Simulation summary

[r2SCAN] monoclinic CuMgGe2O6 [C2/c]: formation energy = -1.82 eV per atom
[r2SCAN] Ba2Zn15Al2 [R-3m]: interband ε2 (0.5 eV) = 99, interband ε2 (0.75 eV) = 76, interband ε2 (1 eV) = 62, interband ε2 (1.25 eV) = 55, interband ε2 (1.5 eV) = 52, interband ε2 (2 eV) = 41